Calculated properties

Ca2BiVO6 (space group #63)
functional: r²SCAN
density: 4.39 g/cm^3
crystal binding energy relative to isolated atoms: 5.46 eV per atom

Li3OCl (space group Pm-3m)
functional: r²SCAN
density: 2.10 g/cm^3
energy relative to competing phases: 25 meV/atom
crystal binding energy relative to isolated atoms: 3.77 eV per atom

cubic K2Sn2O3
functional: r²SCAN
density: 4.13 g/cm^3
energy relative to competing phases: -54 meV/atom
crystal binding energy relative to isolated atoms: 3.96 eV per atom
experiment: K2Sn2O3 (rhombohedral, R-3m): density = 3.98 g/cm³

Ba3Al4Si (space group P63mc)
functional: r²SCAN
density: 4.04 g/cm^3
energy relative to competing phases: 10 meV/atom
crystal binding energy relative to isolated atoms: 3.50 eV per atom
DOS at the Fermi level: 0.18 per eV per atom

NaHTe (space group #160)
functional: rev-vdW-DF2
density: 3.49 g/cm^3
energy relative to competing phases: 125 meV/atom

NbAsO4 (space group #15)
functional: r²SCAN
density: 4.86 g/cm^3
energy relative to competing phases: 61 meV/atom
crystal binding energy relative to isolated atoms: 5.60 eV per atom

LiCoSi (space group #129)
functional: r²SCAN
density: 3.71 g/cm^3
crystal binding energy relative to isolated atoms: 3.96 eV per atom
DOS at the Fermi level: 0.247 per eV per atom

ThBeGa2Si (space group I4mm)
functional: r²SCAN
density: 7.77 g/cm^3
energy relative to competing phases: 116 meV/atom
crystal binding energy relative to isolated atoms: 4.35 eV per atom
DOS at the Fermi level: 0.58 per eV per atom

skutterudite RhAs3
functional: r²SCAN+rVV10
density: 7.15 g/cm^3
energy relative to competing phases: -61 meV/atom
crystal binding energy relative to isolated atoms: 4.25 eV per atom
experiment: density = 7.21 g/cm³ (skutterudite, 298 K, X-ray density)

Rb2LiVO4 (space group Cc)
functional: r²SCAN+rVV10
density: 3.79 g/cm^3
energy relative to competing phases: 25 meV/atom
crystal binding energy relative to isolated atoms: 4.90 eV per atom

WReAl (space group #123)
functional: r²SCAN
density: 14.83 g/cm^3
energy relative to competing phases: -20 meV/atom
crystal binding energy relative to isolated atoms: 6.63 eV per atom
DOS at the Fermi level: 0.30 per eV per atom

Rh2FeGa (space group #225)
functional: GGA-PBE
density: 10.02 g/cm^3
energy relative to competing phases: -52 meV/atom
crystal binding energy relative to isolated atoms: 5.16 eV per atom
DOS at the Fermi level: 1.19 per eV per atom